Crystal, Symmetry, Case, Functional, "Shortest N–Se separation, defect charge +1 [angstrom]", "Shortest N–Se separation, defect charge 0 [angstrom]", "Shortest N–Zn separation, defect charge -1 [angstrom]"
MgZnSe2, P-4m2, "interstitial N, an ordered alloy", HSE, 1.72, 1.82, 1.93